Simulation summary

r²SCAN run on eulytite (Bi4Si3O12) finished: magnetic moment = 0.00 Bohr magnetons per atom
r²SCAN run on Y3RuCu2 [P4/mmm] finished: crystallographic density Dx = 6.71 g cm⁻³, decomposition energy (negative if stable) = 6 meV per atom, cohesive energy = 4.69 eV/atom, DOS at the Fermi level = 0.57 per eV per atom
r2SCAN+rVV10 run on chalcopyrite CuInS2 [I-42d] finished: crystallographic density Dx = 4.81 g cm⁻³, decomposition energy (negative if stable) = -33 meV per atom, cohesive energy = 3.87 eV/atom [measured: density = 4.8 g/cm³ (roquesite, calculated from X-ray cell)]
r²SCAN run on Fe3NiN [Pm-3m] finished: average volume per atom = 10.7 Å^3/atom
r²SCAN run on Hf4O [Cmce], (011) slab finished: workfunction = 3.59 eV
r²SCAN run on Lu15YO16Se8 [Cm], (120) slab finished: E_surf = 0.75 J m⁻²
r²SCAN run on VS [P63/mmc], interstitial F atom (F_i) finished: relaxation volume of one F interstitial = 15.8 Å^3, change in total cell magnetisation on addition of one fluorine atom = 1 μ_B
r2SCAN for the defects, against the other code's G0W0 band edges run on TiSn2O6 [P42/mnm] finished: p-type doping limit above the G0W0 VBM = 1.26 eV, n-type Fermi-level limit below the G₀W₀ conduction band edge = -0.36 eV
r²SCAN run on TiAuAl [P63/mmc] finished: ΔEf = -0.56 eV/atom
r²SCAN run on YIn2 [I41/amd], (001) slab (remark: on (001), next to In and Y) finished: r2SCAN E_act for N2_ads dissociation = 1.28 eV, r2SCAN E_act for surface dissociation of N2 (gas-phase initial state) = 0.81 eV, r2SCAN dissociative adsorption energy of N2 (adjacent fragments) = -0.53 eV, transition-state energy ETS for dissociative adsorption of N2 (r²SCAN) = 0.806 eV
r²SCAN run on B1 YBi finished: ΔEf = -1.13 eV/atom [measured: formation enthalpy = -44 kcal/mol (NaCl type)]
r2SCAN+rVV10 run on NaSnSbTe3 [C2/m] finished: average volume per atom = 31.1 Å^3/atom